The reaction O-[C3H9Si]* + Ru(EtCp)(NC4H4) → O-Ru(NC4H4)* + [C3H9Si]EtCp (Ru(EtCp)(NC4H4) = (ethylcyclopentadienyl)(pyrrolyl)ruthenium) at a full inhibitor layer of (dimethylamino)trimethylsilane (bound by SiMe3(NMe2) + H* → SiC3H9* + C2H7N; 2.8 per nm²) on OH-terminated amorphous SiO2 (4.1 OH nm⁻²) (1.45 nm² cell, gas at 10 Pa) was studied in transition-state theory on r²SCAN+rVV10 (remark: not checked against measurements; from a constrained structure, not a true saddle; one patch of a glass that a learned potential made; the final products' energy is unknown; the slab has a lower form; with estimated vibrations), where its log10 of the net rate per site in s⁻¹, ignoring competing reactions (150 °C) equals -49.2, its log10 of the net rate per site in s⁻¹, ignoring competing reactions (250 °C) equals -40.2 and its log10 of the net rate per site in s⁻¹, ignoring competing reactions (350 °C) equals -34.1.

Within r²SCAN+rVV10, bis(cyclopentadienyl)nickel adsorbed on a full inhibitor layer of aniline (bound by aniline → C6H6N* + ½ H2; 4.5 per nm²), less one molecule per cell, on bare (100) face of TiN (1.78 nm² cell) is found to have a shortest distance from the molecule's H to an inhibitor's H of 2.21 Å, a height of the precursor's Ni above the undisturbed layer's top heavy atom of 2.0 Å and a net Bader charge of the adsorbed molecule of 0.00 e.

Within r²SCAN+rVV10, bis(ethylcyclopentadienyl)ruthenium adsorbed on bare Ru(10-10) (0.92 nm² cell) (remark: crowded by its periodic images; its electronic state is in doubt; r2SCAN+rVV10's magnetism here may be an artefact; the adsorbed molecule has a nearly broken bond) is found to have a shortest distance from the molecule's Ru to the surface's Ru of 2.39 Å, a shortest distance from the molecule's C to the surface's Ru of 2.18 Å, an elongation of the molecule's most stretched Ru-C bond on adsorption of 82 % and a net Bader charge of the adsorbed molecule of -0.84 e.

The reaction [C5H14NSi]* + HfCl4 → Cl* + [C5H14NSi]HfCl3* at a full inhibitor layer of (dimethylamino)trimethylsilane (bound by SiMe3(NMe2) → SiC5H14N* + ½ H2; 2.0 per nm²) on clean (110) facet of W (1.48 nm² cell, gas at 10 Pa) was studied in transition-state theory on r²SCAN+rVV10 (remark: not checked against measurements; from a constrained structure, not a true saddle; the top may be a constrained point on the way into the layer; with estimated vibrations), where its log10 of the prefactor of the reaction from the adsorbed state in s⁻¹ (250 °C) equals 11.6.

The reaction Ru(tmm)(CO)3 → Ru(tmm)(CO)2* + CO (Ru(tmm)(CO)3 = tricarbonyl(trimethylenemethane)ruthenium) on monoclinic HfO2(-111) chlorinated to 2.3 Cl/nm² at terminal sites and 6.9 Cl/nm² at bridging sites (1.31 nm² cell) was studied in r²SCAN+rVV10 (remark: not checked against measurements; includes the strain of a crowded layer), where its reaction energy (from the separated reactants to the adsorbed products) equals 0.97 eV, its reaction energy (from the separated reactants to the separated products) equals 1.17 eV and its desorption energy of the gaseous product equals 0.20 eV.

The reaction Si-H* + Hf(NEtMe)4 → Si-Hf(NEtMe)3* + HNEtMe (Hf(NEtMe)4 = tetrakis(ethylmethylamido)hafnium) on (110)-oriented silicon terminated with one hydrogen per topmost surface atom (1.25 nm² cell, gas at 10 Pa) was studied in transition-state theory on r²SCAN+rVV10 (remark: this method missed its lab check on sticking probabilities; a higher saddle may lie on the way; crowded by its periodic images), where its log10 of the net rate per site in s⁻¹, ignoring competing reactions (150 °C) equals -3.7, its log10 of the net rate per site in s⁻¹, ignoring competing reactions (250 °C) equals -3.6, its log10 of the net rate per site in s⁻¹, ignoring competing reactions (350 °C) equals -3.4 and its log10 of the net rate per site in s⁻¹, ignoring competing reactions (450 °C) equals -3.3.

Bis(1-dimethylamino-2-propoxo)nickel adsorbed on amorphous Si3N4 with 4.3 NH2 and 4.3 NH per nm² (2.33 nm² cell) was studied in optB88-vdW//r²SCAN+rVV10 (remark: not checked against measurements; a lower, reacted state exists; one patch of a glass that a learned potential made; the slab has a lower form), where its molecular adsorption energy (negative if bound) equals -1.39 eV.

Within transition-state theory on r²SCAN+rVV10, the reaction HfCp2Me2 → HfC11H13* + CH3* (HfCp2Me2 = bis(cyclopentadienyl)dimethylhafnium) at a full inhibitor layer of butanethiol (bound by BuSH → C4H9S* + ½ H2; 6.1 per nm²) on clean (111) facet of Cu (1.48 nm² cell, gas at 10 Pa) (remark: not checked against measurements; a surface atom is drawn up, over an unknown barrier; from a constrained structure, not a true saddle; its electronic state is in doubt; with estimated vibrations) is found to have a log10 of the prefactor of the reaction from the adsorbed state in s⁻¹ (250 °C) of 12.0.

Within optB88-vdW//r²SCAN+rVV10, the reaction O-H* + MoCl5 → O-MoCl4* + HCl at a full inhibitor layer of octylphosphonic acid (bound by OctPO3H2 → OctPO3H2*; 4.5 per nm²), less one molecule per cell, on OH-terminated amorphous Al2O3 (7.2 OH nm⁻²) (1.11 nm² cell) (remark: not checked against measurements; from a constrained structure, not a true saddle; one patch of a glass that a learned potential made; the reference layer relaxed to a lower form; the slab has a lower form; the true top may be higher) is found to have a transition-state energy (relative to the separated reactants) of 0.10 eV, an activation barrier (from the adsorbed state) of 1.37 eV and a shift of the transition-state energy by the inhibitor (inhibited less uninhibited surface, each at its best site) of 1.33 eV.

Within r²SCAN+rVV10, the reaction Hf(NMe2)4 → Hf(NMe2)3* + NMe2* (Hf(NMe2)4 = tetrakis(dimethylamido)hafnium) at a full inhibitor layer of butanethiol (bound by BuSH → C4H9S* + H*; 4.4 per nm²) on bare (010) surface plane of NiSi (Pnma indexing, shortest cell edge along b) (1.13 nm² cell) (remark: not checked against measurements; crowded by its periodic images; from a constrained structure, not a true saddle; the slab has a lower form) is found to have an activation barrier (from the adsorbed state) of 4.81 eV.

The reaction Hf(NMe2)4 → C8H23HfN4* + H* (by C-H scission; Hf(NMe2)4 = tetrakis(dimethylamido)hafnium) at a full inhibitor layer of (dimethylamino)trimethylsilane (bound by SiMe3(NMe2) → SiC4H12N* + CH3*; 1.1 per nm²) on W-terminated WC(0001), bare (0.88 nm² cell) was studied in r²SCAN+rVV10 (remark: not checked against measurements; from a constrained structure, not a true saddle), where its transition-state energy (relative to the separated reactants) equals -0.32 eV, its activation barrier (from the adsorbed state) equals 0.70 eV and its shift of the transition-state energy by the inhibitor (inhibited less uninhibited surface, each at its best site) equals 3.03 eV.

The reaction Ru(EtCp)(C7H8)* + H2 → RuH(C7H8)* + EtCpH on wurtzite CoO(0001) with 5.7 bridging OH per nm² (a model of cobalt's native oxide), carrying the product of Ru(EtCp)2 → C14H17Ru* + H* (by C-H scission, and then H2O leaves to the gas, taking the surface's OH with it) (1.40 nm² cell) was studied in r²SCAN+rVV10 (remark: not checked against measurements; other bonds change too; the precursor's own reaction is doubtful), where its reaction energy (from the separated reactants to the separated products) equals 2.32 eV and its desorption energy of the gaseous product equals 1.09 eV.

The reaction [C4H9S]* + HfCl4 → Cl* + [C4H9S]HfCl3 at a full inhibitor layer of butanethiol (bound by BuSH → C4H9S* + H*; 3.6 per nm²) on bare CoSi2(111), ending in a Si-Co-Si trilayer (1.10 nm² cell) was studied in optB88-vdW//r²SCAN+rVV10 (remark: not checked against measurements; from a constrained structure, not a true saddle), where its transition-state energy (relative to the separated reactants) equals 0.13 eV and its activation barrier (from the adsorbed state) equals 0.68 eV.

Within transition-state theory on r²SCAN+rVV10, the reaction O-H* + MoCl5 → O-MoCl4* + HCl on GaN(0001) with every outermost Ga atom capped, 75% by OH and 25% by H2O (1.05 nm² cell, gas at 10 Pa) (remark: this method missed its lab check on sticking probabilities; a higher saddle may lie on the way; a lower, reacted state exists; other bonds change too; the polar slab has an unscreened field; the slab has a lower form) is found to have a log10 of the reverse rate constant in s⁻¹ (250 °C) of 6.6 and a log10 of the reaction probability per collision (250 °C) of -0.2.

The reaction MoF6 → MoF4* + F* + F* at a full inhibitor layer of butanal (bound by butanal → C4H7O* + ½ H2; 5.9 per nm²) on bare Mo(110) (1.54 nm² cell, gas at 10 Pa) was studied in transition-state theory on optB88-vdW//r²SCAN+rVV10 (remark: not checked against measurements; each molecule is taken to wait as the bound ion; from a constrained structure, not a true saddle; the adsorbed precursor is ionized, so this holds only at about one per cell; the inhibitors move aside, over an unknown barrier; the top may be a constrained point on the way into the layer; with estimated vibrations), where its log10 of the net rate per site in s⁻¹, ignoring competing reactions (250 °C) equals -7.0, its log10 of the net rate per site in s⁻¹, ignoring competing reactions (400 °C) equals -3.4 and its log10 of the net rate per site in s⁻¹, ignoring competing reactions (550 °C) equals -2.5.

The reaction MoCl5 → MoCl4* + Cl* at a full inhibitor layer of (dimethylamino)trimethylsilane (bound by SiMe3(NMe2) + H* → SiC3H9* + C2H7N; 2.8 per nm²) on (0001) facet of wurtzite-type ZnO bearing 5.6 bridging hydroxyl (OH) groups per square nanometer (1.44 nm² cell) was studied in r²SCAN+rVV10 (remark: the polar slab has an unscreened field), where its Bader charge of the reacting Zn atom at the transition state equals 1.29 e, its Bader charge of the reacting O atom at the transition state equals -1.12 e, its Bader charge of the reacting Mo atom at the transition state equals 2.14 e and its Bader charge of the reacting Cl atom at the transition state equals -0.55 e.

The reaction Ru(cymene)(chd·H)* + H2 → Ru(chd·H)(H2)* + cymene (with the co-reactant's H-H bond parted) on AlN(0001), with NH2 on three in four of the top Al atoms and NH3 on the rest, carrying the product of N-H* + Ru(cymene)(chd) → N-Ru(cymene)(chd·H)* (1.00 nm² cell) was studied in r²SCAN+rVV10 (remark: not checked against measurements; a lower path may exist; crowded by its periodic images; the ligand could probably leave far faster unaided; the polar slab has an unscreened field; the precursor's own reaction is doubtful; the reference surface relaxed to a lower form), where its transition-state energy (relative to the separated reactants) equals 0.06 eV.

Within HSE06-D3(BJ)//r²SCAN+rVV10, the reaction Ru(EtCp)2 → C14H17Ru* + H* (by C-H scission; Ru(EtCp)2 = bis(ethylcyclopentadienyl)ruthenium) at a full inhibitor layer of ethanol (bound by EtOH + OH* → C2H5O* + H2O; 3.4 per nm²), less one molecule per cell, on OH-terminated a-MoO3 (4.1 OH/nm²) as a model for molybdenum native oxide (1.46 nm² cell) (remark: not checked against measurements; one patch of a glass that a learned potential made) is found to have a reaction energy (from the separated reactants to the adsorbed products) of -1.39 eV.

Within r²SCAN+rVV10, the reaction O-H* + MoCl5 → O-MoCl4* + HCl at a full inhibitor layer of aniline (bound by aniline + OH* → C6H6N* + H2O; 3.3 per nm²), less one molecule per cell, on hydroxylated (0001) surface of hexagonal La2O3 with 10.0 OH groups per nm² (1.20 nm² cell) (remark: not checked against measurements; from a constrained structure, not a true saddle; the slab has a lower form; the surface has many forms, and lower ones may exist; the true top may be higher) is found to have a transition-state energy (relative to the separated reactants) of -1.88 eV and a shift of the transition-state energy by the inhibitor (inhibited less uninhibited surface, each at its best site) of 1.79 eV.

Within r²SCAN+rVV10, tetrakis(dimethylamido)hafnium adsorbed on a full inhibitor layer of acetic acid (bound by AcOH + OH* → C2H3O2* + H2O; 4.5 per nm²) on hydroxylated monoclinic ZrO2(-111) with 4.5 bridging OH nm⁻² (1.33 nm² cell) is found to have a shortest distance from the molecule's Hf to an inhibitor's O of 2.38 Å, a height of the precursor's Hf above the undisturbed layer's top heavy atom of 1.1 Å and a net Bader charge of the adsorbed molecule of 0.01 e.